DFT results

* F4 Pd1 Zn1 [No. 15]: HSE06 calculated least direct gap 3.87 eV
* Cs3SmHo2S6 [C2/m]: r2SCAN+rVV10 mean Bader charge (Cs) 0.79 e, mean Bader charge (Sm) 1.96 e, mean Bader charge (Ho) 1.98 e, mean Bader charge (S) -1.38 e
* Ta3C2P [P63/mmc]: r2SCAN unscreened plasma energy of free electrons 4.10 eV, least unscreened plasma energy over polarisations 3.57 eV, lowest plasmon 22.64 eV, plasmonic quality −ε1/ε2 at 633 nm 0.29, sunlight absorbed by an opaque piece 35 %, daylight through a 10 nm film 17 %
* Al4 Cu1 Sc1 [No. 63]: r2SCAN reflectance (450 nm) 65 %, reflectance (550 nm) 63 %, reflectance (633 nm) 61 %, reflectance (650 nm) 61 %
* Ga1 H2 Na3 O9 P2 [No. 12]: r2SCAN shifted to the HSE06 gap onset of direct absorption at 1 per μm 7.39 eV, calculated onset above band gap 1.30 eV, onset of direct absorption at 10 per μm 8.09 eV, direct absorption at 589 nm 0.00 per μm, efficiency of an ideal solar cell 0.5 μm thick by direct absorption 0.0 %
* C6 Ti5 Zr1 [No. 12]: r2SCAN interband ε2 (3 eV) 16, interband ε2 (5 eV) 11
* Hf1 Nb1 Ru2 [No. 123]: r2SCAN colour CIELAB (L*) 78, colour CIELAB (a*) -2, colour CIELAB (b*) 1, colour CIELAB (C*) 2
* Cu1 Ni1 Si1 Sr1 [No. 160]: r2SCAN nearest neighbours (Ni–Si) 2.35 Å, nearest neighbours (Cu–Si) 2.40 Å, nearest neighbours (Sr–Ni) 2.99 Å